Computed values

α-cristobalite SiO2(101) with 4.9 single silanols per nm², band of the Si-O stretch of OH bonded to Si (mixed with the bend of OH bonded to Si; one mode per cell) at the reacting site after the step O-Hf(OMe)3* → O-HfH(OMe)2* + H2C=O (earlier: Hf(OMe)4 monomer binds at O-H and loses OMe as MeOH), 1.6 nm² cell
functional: DFT (PBEsol)
remark: such values missed their lab check in r2SCAN+rVV10; another conformer than in r2SCAN+rVV10; the product may have lower forms
harmonic wavenumber: 917 cm^-1

β-Si3N4(0001) functionalized with NH2 at 6.0/nm² and NH at 6.0/nm², band of the antisymmetric N-H stretch of weakly hydrogen-bonded NH2 bonded to Hf and Si (mixed with the N-H stretch of weakly hydrogen-bonded NH bonded to two Si; one mode per cell) at the reacting site after the step N-H* + Hf(NMe2)4 → N-Hf(NMe2)3* + HNMe2, 1.5 nm² cell
functional: DFT (PBEsol)
remark: such values missed their lab check in r2SCAN+rVV10; the product may have lower forms
harmonic wavenumber: 3433 cm^-1

diamond cubic Si [Fd-3m], Pt on Si's site next to interstitial Li, charge 0, Cs but nearly C3v symmetry, local vibrational mode: the only one
functional: r2SCAN meta-GGA
remark: the ground state's spin is unsure; may depend on the cell's size and k-points
harmonic wavenumber: 526 cm^-1

o-HfO2 [Pca2_1], N–Sr complex (N_O–Sr_Hf), charge +2, at a 3-fold site of O, C1 symmetry, local vibrational mode: the highest of 2
functional: HSE06 at r2SCAN's lattice
remark: its lab check passed, but had no case like this
harmonic wavenumber: 1203 cm^-1